First-principles data

compound & functional & remark & result \\
\hline
Cmc21 Mg2PN3(100) on Pnma LaGaO3(110) & r²SCAN+rVV10 & - & separation work 1.72 J/m^2; smallest cross-interface atomic separation 1.95 Å; dipole-induced potential shift at the interface 0.130 eV \\
Cu (100) covered by TbMg (100) & r²SCAN+rVV10 & - & separation work 2.73 J/m^2; smallest cross-interface atomic separation 2.60 Å; interfacial contact potential -1.66 eV \\
Pm-3m TiRu(110) on P3121 B2O3(01-11) & r²SCAN+rVV10 & this method failed a lab check: work of separation & separation work 1.06 J/m^2 \\
BaS (100) covered by SrS₂ (100), coincidence cell 2 & r²SCAN+rVV10 & - & separation work 0.591 J/m^2; smallest cross-interface atomic separation 2.97 Å; dipole-induced potential shift at the interface 0.892 eV \\
Fm-3m PbTe(110) on F-43m ZnSe(110) & r²SCAN+rVV10 & - & separation work 0.298 J/m^2; smallest cross-interface atomic separation 2.71 Å; dipole-induced potential shift at the interface -0.475 eV \\
Pb (111) coating on N-terminated Ti₃AlN (001) & r²SCAN+rVV10 & - & ideal work of separation (W_sep) 1.47 J/m^2; work of adhesion (limited to the metal's work of cohesion) 0.931 J/m^2; equilibrium contact angle 0 deg; interface distance d_int 2.34 Å \\
GaSb (110) covered by LaZn (110) & r²SCAN+rVV10 & this method failed a lab check: work of separation & separation work 1.55 J/m^2 \\
BaMg₂Sb₂ (0001) covered by HfB₂ (0001) & r²SCAN+rVV10 & this method failed a lab check: work of separation & separation work 1.99 J/m^2 \\
Cc Cu2SiS3(010) on R-3m GeSb2Te4(0001) & r²SCAN+rVV10 & - & separation work 0.250 J/m^2; smallest cross-interface atomic separation 2.72 Å; dipole-induced potential shift at the interface 0.682 eV \\
NiSi (111) covered by AuSn (0001) & r²SCAN+rVV10 & - & separation work 2.14 J/m^2; smallest cross-interface atomic separation 2.42 Å; interfacial contact potential -0.214 eV \\
WC (101̄0) covered by TaB₂ (101̄1) & r²SCAN+rVV10 & - & separation work 3.79 J/m^2; smallest cross-interface atomic separation 1.60 Å; interfacial contact potential -0.946 eV \\
Ru (0001) covered by ScNi₂ (111) & r²SCAN+rVV10 & - & separation work 4.89 J/m^2; smallest cross-interface atomic separation 2.49 Å; interfacial contact potential -0.280 eV \\
P4/mmm MnIr(101) on R-3m MgCN2(01-12) & r²SCAN+rVV10 & this method failed a lab check: work of separation & separation work 0.815 J/m^2 \\
TiSi₂ (111) [Fddd] covered by ZrSi (010) & r²SCAN+rVV10 & - & separation work 2.27 J/m^2; smallest cross-interface atomic separation 2.29 Å; interfacial contact potential -0.0405 eV \\
AlGaN₂ (010) [wurtzite (10-10)] covered by BaSe (100) & r²SCAN+rVV10 & - & separation work 0.742 J/m^2; smallest cross-interface atomic separation 2.58 Å; dipole-induced potential shift at the interface -1.55 eV \\
CuAu (101) coating on MgGa₂O₄ (001) & r²SCAN+rVV10 & this method failed a lab check: a work of adhesion's change between two substrates & ideal work of separation (W_sep) 0.670 J/m^2; work of adhesion (limited to the metal's work of cohesion) 0.665 J/m^2; equilibrium contact angle 122 deg \\
F-43m GaP(110) on Fm-3m CaF2(110) & r²SCAN+rVV10 & - & separation work 0.802 J/m^2; smallest cross-interface atomic separation 2.03 Å; dipole-induced potential shift at the interface 2.78 eV \\
CsAuCl₃ (112) covered by La₂Zr₂O₇ (110) & r²SCAN+rVV10 & - & separation work 0.247 J/m^2; smallest cross-interface atomic separation 2.77 Å; dipole-induced potential shift at the interface -0.259 eV \\
Pmc21 InGaN2(110) [wurtzite (10-10)] on I4/mmm Bi2O2Se(112) & r²SCAN+rVV10 & - & separation work 1.66 J/m^2; smallest cross-interface atomic separation 2.24 Å; dipole-induced potential shift at the interface 0.587 eV \\
Ba₃P₂O₈ (0001) covered by TaN (101̄0) [P6̄m2], coincidence cell 2 & r²SCAN+rVV10 & this method failed a lab check: work of separation & separation work 0.393 J/m^2 \\
R-3m Sb2Te3(0001) on P63/mmc K3As(0001) & r²SCAN+rVV10 & - & separation work 0.488 J/m^2; smallest cross-interface atomic separation 3.41 Å; dipole-induced potential shift at the interface 2.23 eV \\
Cu (111) covered by Ni₃Si (111) & r²SCAN+rVV10 & - & separation work 4.07 J/m^2; smallest cross-interface atomic separation 2.48 Å; interfacial contact potential 0.0939 eV \\
Pt₅Se₄ (001) covered by FePd (101), coincidence cell 2 & r²SCAN+rVV10 & - & separation work 2.14 J/m^2; smallest cross-interface atomic separation 2.45 Å; interfacial contact potential -0.606 eV \\
TiC (100) covered by WTe₂ (001), coincidence cell 2 & r²SCAN+rVV10 & - & separation work 0.541 J/m^2; smallest cross-interface atomic separation 2.91 Å; interfacial contact potential 0.108 eV \\
P-4m2 AlGaAs2(100) [zincblende (110)] on Pnma Bi2S3(100) & r²SCAN+rVV10 & - & separation work 0.554 J/m^2; smallest cross-interface atomic separation 2.39 Å; dipole-induced potential shift at the interface 0.696 eV \\
BaZnO₂ (0001) covered by Ag (111) & r²SCAN+rVV10 & this method failed a lab check: work of separation & separation work 1.17 J/m^2 \\
Ru (0001) covered by YNi₂ (110) & r²SCAN+rVV10 & - & separation work 4.20 J/m^2; smallest cross-interface atomic separation 2.30 Å; interfacial contact potential -1.05 eV \\
P63/mmc Re(0001) on Fd-3m MgAl2O4(111) & r²SCAN+rVV10 & this method failed a lab check: work of separation & separation work 2.67 J/m^2 \\
YNi₂ (111) covered by In (101), coincidence cell 2 & r²SCAN+rVV10 & - & separation work 2.78 J/m^2; smallest cross-interface atomic separation 2.48 Å; interfacial contact potential 0.256 eV \\
I4/mmm In(101) on P21/c MoO2(010) & r²SCAN+rVV10 & - & separation work 0.904 J/m^2; smallest cross-interface atomic separation 2.22 Å; interfacial contact potential -2.14 eV \\
DyNiSb (110) covered by PbSe (110) & r²SCAN+rVV10 & - & separation work 1.99 J/m^2; smallest cross-interface atomic separation 2.49 Å; dipole-induced potential shift at the interface 0.162 eV \\
trigonal La₂O₃ (011̄1) covered by Ba₄Sb₂O (001) & r²SCAN+rVV10 & - & separation work 0.570 J/m^2; smallest cross-interface atomic separation 2.52 Å; dipole-induced potential shift at the interface 0.630 eV \\